Calculated properties

The point defect Na_Sr in Ca2Pt9Sr in R-3m (1 out of 4) was studied in vdW-DF2, where its density of states N(E) averaged over approximately E_F ± 0.4 eV equals 0.571 states/eV per atom.

The point defect v_S^× (site 6 of 6) in CdS3Zn2 in Cm (36-atom supercell, referenced to the pure elements) was studied in DFT-PBEsol, where its energy of formation equals 2.10 eV.

the NiTi2(110) surface in Cmcm (8.5 Å thick) was studied in DFT-r2SCAN, where its density of states N(E) averaged over approximately E_F ± 0.2 eV equals 1.151 states/eV per atom.

Within rMS-RPBEl, the point defect W_Ni in Ni (dopant: W, 3.7%) is found to have a density of states N(E) averaged over approximately E_F ± 0.4 eV of 1.137 states/eV per atom, a spin polarization near E_F of -63.69 %, a cell spin magnetic moment of 15.94 μ_B and a maximum spin magnetic moment on a single atom of 0.811 μ_B.

The point defect v_Se^× in CuGaHg2Se4 in I-42m (32-atom host supercell) was studied in DFT-r2SCAN, where its mean radial shift ⟨Δr⟩ of the defect's first neighbours (negative if inward) equals -0.171 Å and its greatest distance moved by any host atom equals 0.853 Å.

The point defect Si_Ga in AlAs6Ga2In3 in Pmm2 (1 out of 4) was studied in DFT (LDA), where its theoretical gap between the highest occupied and lowest unoccupied levels equals 0.000 eV.

CaHgGe in P4/nmm was studied in DFT-PBEsol, where its density of states N(E) averaged over approximately E_F ± 0.4 eV equals 0.317 states/eV per atom.

the Ga3PSb2(11-20) surface in P3m1 (6.3 Å thick) was studied in DFT-PBEsol, where its conduction band minimum below the vacuum level equals 4.76 eV.

Within DFT-r2SCAN, the AlGa2Zr6(10-10) surface in P-62m (6.5 Å thick) is found to have a mean nearest-neighbour distance of 2.807 Å, a distance between the top and bottom atomic planes of the slab of 4.633 Å and a shortest interatomic distance of 2.775 Å.

KRb3Ge2I8 in Amm2 was studied in DFT-PBEsol (remark: doubtful: it relaxed to a cell whose proportions differ from the given one's by over 8%), where its directional harmonic mean hole mass ⟨1/m_h*⟩⁻¹ equals 0.113 mₑ and its mixing energy relative to Rb2GeI4 and K2GeI4 in the I4/mmm structure equals 0.490 meV/atom.

Within DFT-PBEsol, the Al2IrLa(001) surface in Cmcm (11.0 Å thick) is found to have a work function Φ of 3.83 eV.

the NbO8TiW2(100) surface in Cmm2 (10.1 Å thick) was studied in BEEF-vdW (remark: doubtful: it includes the strain energy of another functional's geometry), where its specific surface energy equals 1.12 J/m^2.

The point defect Au_Si in low cristobalite (O2Si) (dopant: Au, 25%) was studied in DFT-r2SCAN, where its cell spin magnetic moment equals 1 μ_B and its maximum spin magnetic moment on a single atom equals 0.202 μ_B.

Ba4Bi2O in I4mm was studied in DFT-HSE06, where its theoretical lowest direct band-gap energy E_dir equals 1.123 eV.

The point defect v_Ti^× (site 2 of 4) in NbTi9Zn2 in P4/mmm (24-atom host supercell) was studied in DFT-r2SCAN (remark: doubtful: the average over energy may be far from the value at the Fermi level itself, and can even change the other way), where its density of states N(E) averaged over approximately E_F ± 0.4 eV equals 1.316 states/eV per atom.

Within DD-RSH-CAM, Y2ScInN4 in Pmm2 is found to have a theoretical largest E_g near the Fermi energy of 1.770 eV and a theoretical gap between the highest occupied and lowest unoccupied levels of 1.770 eV.

Within mBEEF, the (101) surface of Pt2Ag3 in I4/mmm (11.0 Å film) is found to have a work function Φ of 4.82 eV.

Within DFT-HSE06, the (110) surface of ScAgZn2 in Fm-3m (18.0 Å film) is found to have a density of states N(E) averaged over approximately E_F ± 0.2 eV of 0.282 states/eV per atom.

Within BEEF-vdW, full-Heusler AlCo2Mn is found to have a density of states N(E) averaged over approximately E_F ± 0.4 eV of 0.782 states/eV per atom, a spin polarization near E_F of 51.19 % and a maximum spin magnetic moment on a single atom of 2.719 μ_B.

Within DFT-PBEsol, the point defect Sn_Zn in Cu2Sc3Zn in P4/mmm (1 out of 4) is found to have a substitutional energy of -0.75 eV.

Within PBEsol+D3, a sheet of BiSeBr in P63mc (1 layer) (remark: doubtful) is found to have a VBM depth below vacuum of 6.49 eV.

Within DFT-PBEsol, La6CuSe5 in C2/m is found to have a min. optical phonon freq. at Γ (imag. as negative) of 73.06 1/cm.

InSb in P4/nmm was studied in DFT-r2SCAN (remark: doubtful: it relaxed to a cell whose proportions differ from the given one's by over 8%), where its density of states N(E) averaged over approximately E_F ± 0.4 eV equals 0.334 states/eV per atom.

the CuGa2Ru(110) surface in P4/mmm (4.4 Å thick) was studied in DFT-PBEsol, where its work function Φ equals 4.75 eV.

the AgMgSc4Zn2(11-20) surface in R-3m (7.2 Å thick) was studied in DFT (LDA), where its work function Φ equals 3.22 eV.

Within optB88-vdW, the ordered Hf0.2Zr0.8Zn(110) surface in P4/mmm (9.3 Å thick) (remark: doubtful: it includes the strain energy of another functional's geometry) is found to have a specific surface energy of 1.80 J/m^2.

MgPt4Pd4 in I4/mmm was studied in MACE-MPA-0 (machine-learned potential), where its stiffness matrix element C44 equals 96.79 GPa, its polycrystalline Poisson's ratio ν (Hill average) equals 0.343, its v_L (polycrystal) equals 4.205 km s⁻¹, its polycrystalline shear wave velocity equals 2.053 km s⁻¹ and its Debye temperature Θ_D from the average sound velocity equals 275.5 K.

AsPd2Sc5 in Fmmm was studied in HSE12s, where its density of states N(E) averaged over approximately E_F ± 0.4 eV equals 0.576 states/eV per atom.

Pb substituting for Ir in IrO2 in P42/mnm (1 in 8) was studied in SevenNet-0 (machine-learned potential), where its substitutional energy equals -0.32 eV.

Within LDA (VWN), IrNi2PtSc2 in C2/m is found to have a density of states N(E) averaged over approximately E_F ± 0.4 eV of 0.886 states/eV per atom.

Within DFT (LDA), the ordered MgS0.5Se0.5(100) surface in Pmmn (5.6 Å thick) is found to have a conduction band minimum below the vacuum level of 4.73 eV.

Within GW (G0W0 from r²SCAN), the point defect Bi_Sn in Mg2P4SiSn in I-4 (1 out of 8) is found to have a theoretical largest E_g near the Fermi energy of 0.923 eV and a theoretical gap between the highest occupied and lowest unoccupied levels of 0.519 eV.